DFT results

DFT-r2SCAN predicts that BaIn2 (Fd-3m) has a lattice constant a of 9.078 Å, a density of 6.515 g/cm³ and a mean distance to the nearest neighbour of 3.394 Å.